DFT results

crystal; case; functional; remark; result
HfO2(-111) (monoclinic, hydroxylated, 2.3 terminal OH nm⁻² + 2.3 bridging OH nm⁻²); "C atom (bonded to 3 H and O; one of 3 alike) of intact adsorbed SiPh(OMe)3, coverage 0.76 per nm²"; r2SCAN+rVV10; -; "bond distance R(C–H) 1.09 Å; bond distance R(C–O) 1.44 Å; height above the topmost non-hydrogen atom of the adsorbate-free surface 1.2 Å"
bare NiSi(010), in the setting Pnma, whose b is the shortest axis; C atom (bonded to 3 H and C) of intact adsorbed acetic acid, coverage 0.89 per nm²; r2SCAN+rVV10; "the thin slab distorts; the surface is metastable, as it has a lower form; at best metastable, as a reacted form is lower"; "bond distance R(C–H) 1.09 Å; d_C-C 1.50 Å; height above the topmost non-hydrogen atom of the adsorbate-free surface 2.9 Å"
Mo(110), with half a layer of O in threefold hollows (2×1); "C atom (in C2H6Ga; bonded to 3 H and Ga; one of 2 alike) of reacted GaMe3 (split into C2H6Ga (on O) and CH3 (on Mo)), coverage 0.89 per nm²"; r2SCAN+rVV10; other products may be lower; "bond distance R(C–H) 1.09 Å; bond distance R(C–Ga) 1.95 Å; height above the topmost non-hydrogen atom of the adsorbate-free surface 2.3 Å"
a-SiO2 (4.1 OH/nm²); "C atom (in C7H9O2Si; bonded to H and 2 C; one of 5 alike) of the adsorbed product of the step O-SiPh(OMe)2* + H2O → O-SiPh(OH)(OMe)* + MeOH (earlier: SiPh(OMe)3 binds at O-H and loses OMe as MeOH), coverage 0.69 per nm²"; r2SCAN+rVV10; "one small patch, and a learned potential made the glass; the surface is metastable, as it has a lower form; the product may have lower forms"; "bond distance R(C–H) 1.08 Å; d_C-C 1.39 Å; height above the topmost non-hydrogen atom of the adsorbate-free surface -1.1 Å"
Ru(0001) with 1 ML of H in fcc sites; "C atom (in C11H24N3Zr, which has no bond to the surface; bonded to H, 2 C and Zr; one of 5 alike) of reacted ZrCp(NMe2)3 (turned into C11H24N3Zr (with H from the slab, with no bond to the surface)), coverage 0.99 per nm²"; r2SCAN+rVV10; other products may be lower; "bond distance R(C–H) 1.08 Å; d_C-C 1.42 Å; bond distance R(C–Zr) 2.51 Å; height above the topmost non-hydrogen atom of the adsorbate-free surface 5.3 Å"
hydroxylated monoclinic ZrO2(-111), with 4.5 bridging OH per nm²; "C atom (in C9H17N2Zr; bonded to H, 2 C and Zr; one of 5 alike) of the adsorbed product of the step O-H* + ZrCp(NMe2)3 → O-Zr(C5H5)(NMe2)2* + HNMe2, coverage 0.75 per nm²"; r2SCAN+rVV10; the product may have lower forms; "bond distance R(C–H) 1.08 Å; minimum bond distance r_min(C–C) 1.40 Å; C-C bond length (max) 1.42 Å; bond distance R(C–Zr) 2.61 Å; height above the topmost non-hydrogen atom of the adsorbate-free surface 3.3 Å"
a-Al2O3 (7.2 OH/nm²); "C atom (in a molecule with no bond to the surface; bonded to 3 H and Si; C-Si 1.84 Å) of intact adsorbed SiMe3Cl, coverage 0.90 per nm²"; r2SCAN+rVV10; "one small patch, and a learned potential made the glass; the surface is metastable, as it has a lower form; at best metastable, as a reacted form is lower"; "bond distance R(C–H) 1.09 Å; height above the topmost non-hydrogen atom of the adsorbate-free surface -0.3 Å"
bare W(110); "C atom (bonded to H and 2 C, and to W of the surface; C-C 1.43 to 1.47 Å, C-surface W 2.20 Å; one of 3 alike) of intact adsorbed benzene, coverage 0.88 per nm²"; r2SCAN+rVV10; -; "bond distance R(C–H) 1.08 Å; height above the topmost non-hydrogen atom of the adsorbate-free surface 2.2 Å"
β-Si3N4(0001) (6.0 NH2/nm², 6.0 NH/nm²); "C atom (in C5H13O2Si; bonded to 2 H and 2 C) of the adsorbed product of the step N-H* + Si(nPr)(OMe)3 → N-Si(nPr)(OMe)2* + MeOH, coverage 0.67 per nm²"; r2SCAN+rVV10; the product may have lower forms; "bond distance R(C–H) 1.09 Å; minimum bond distance r_min(C–C) 1.52 Å; C-C bond length (max) 1.53 Å; height above the topmost non-hydrogen atom of the adsorbate-free surface 2.6 Å"
Ir(111) (clean surface); "C atom (bonded to H, 2 C and Hf; one of 5 alike) of intact adsorbed HfCp(NMe2)3, coverage 0.98 per nm²"; r2SCAN+rVV10; -; "bond distance R(C–H) 1.08 Å; minimum bond distance r_min(C–C) 1.40 Å; C-C bond length (max) 1.42 Å; bond distance R(C–Hf) 2.63 Å; height above the topmost non-hydrogen atom of the adsorbate-free surface 5.1 Å"
Si(100)-p(2×2) (clean, buckled dimers); "C atom (in CH3; bonded to 3 H, and to Si of the surface; one of 2 alike) of reacted InMe3 (split into CH3In (on Si) and 2 × CH3 (on Si)), coverage 0.85 per nm²"; r2SCAN+rVV10; other products may be lower; "bond distance R(C–H) 1.09 Å; C–Si bond length to the surface 1.89 Å; height above the topmost non-hydrogen atom of the adsorbate-free surface 1.5 Å"
bare (110) face of RuAl; "C atom (bonded to 3 H and Si; one of 6 alike) of intact adsorbed SiMe3(NHSiMe3), coverage 1.00 per nm²"; r2SCAN+rVV10; at best metastable, as a reacted form is lower; "bond distance R(C–H) 1.09 Å; bond distance R(C–Si) 1.87 Å; height above the topmost non-hydrogen atom of the adsorbate-free surface 5.8 Å"
gaseous (di-sec-butylamino)silane (SiH3(NsBu2)); "C atom (bonded to 3 H and C; C-C 1.52 Å; one of 2 alike), isolated molecule"; r2SCAN+rVV10; -; bond distance R(C–H) 1.09 Å
(111)-oriented TiN with O on every N site of the next growth layer and H attached to one of every three such O atoms; "C atom (bonded to 3 H and Al; one of 2 alike) of intact adsorbed AlMe2Cl, coverage 1.08 per nm²"; r2SCAN+rVV10; an idealized termination; "bond distance R(C–H) 1.10 Å; bond distance R(C–Al) 1.97 Å; height above the topmost non-hydrogen atom of the adsorbate-free surface 2.6 Å"
gaseous trimethylbismuth (BiMe3); "C atom (bonded to 3 H and Bi; one of 3 alike), isolated molecule"; r2SCAN+rVV10; -; "bond distance R(C–H) 1.09 Å; bond distance R(C–Bi) 2.26 Å"
Cu(111) (clean surface); "C atom (bonded to H and 2 C; one of 4 alike) of intact adsorbed MgCp2, coverage 1.14 per nm²"; r2SCAN+rVV10; "partly dissociated, with a bond stretched by over 18%; at best metastable, as a reacted form is lower"; "bond distance R(C–H) 1.08 Å; minimum bond distance r_min(C–C) 1.40 Å; C-C bond length (max) 1.42 Å; height above the topmost non-hydrogen atom of the adsorbate-free surface 3.0 Å"
bare a-InGaZnO4; "C atom (in C2H5; bonded to 2 H and C, and to Ga of the surface) of reacted AlEt3 (split into C4H10Al (on O) and C2H5 (on Ga)), coverage 0.86 per nm²"; r2SCAN+rVV10; "one small patch, and a learned potential made the glass; other products may be lower"; "bond distance R(C–H) 1.09 Å; d_C-C 1.53 Å; C–Ga bond length to the surface 1.95 Å; height above the topmost non-hydrogen atom of the adsorbate-free surface 0.7 Å"
bare MgO(100); "C atom (bonded to 3 H and C; one of 4 alike) of intact adsorbed Zr(NEtMe)4, coverage 0.71 per nm²"; r2SCAN+rVV10; -; "bond distance R(C–H) 1.09 Å; d_C-C 1.53 Å; height above the topmost non-hydrogen atom of the adsorbate-free surface 3.2 Å"
bare CoSi2(111), ending in a Si-Co-Si trilayer; "C atom (bonded to 3 H and Si; one of 3 alike) of intact adsorbed SiMe3(OH), coverage 0.91 per nm²"; r2SCAN+rVV10; -; "bond distance R(C–H) 1.09 Å; bond distance R(C–Si) 1.85 Å; height above the topmost non-hydrogen atom of the adsorbate-free surface 3.5 Å"
gaseous tetrakis(diethylamido)zirconium (Zr(NEt2)4); "C atom (bonded to 2 H, N and C; one of 8 alike), isolated molecule"; r2SCAN+rVV10; -; "bond distance R(C–H) 1.10 Å; bond distance R(C–N) 1.45 Å; d_C-C 1.52 Å"